DFT results

crystal  symmetry  system  method  remark  E$_f$ [eV]
CuAsO4  C2/c  neutral Cu vacancy, 36-atom cell, from the pure elements  DFT (PBEsol)  -  5.92
orthorhombic CuAsSe$_2$  Pnma  neutral Cu$_{\mathrm{i}}$ defect, 32-atom cell, from the pure elements  HSE06+D3(BJ)  doubtful: it includes the strain energy of another functional's geometry  0.66
hexagonal GaPtCa  P$\bar{6}$m2  neutral V$_{\mathrm{Pt}}$ defect, 36-atom cell, from the pure elements  PET-OMAD-S (machine-learned potential)  -  1.87
tetragonal Pd$_9$MnHf$_2$  P4/mmm  neutral Mn$_{\mathrm{Hf}}$ defect, 24-atom cell, from the pure elements  MS-B86bl  doubtful: it includes the strain energy of another functional's geometry  2.67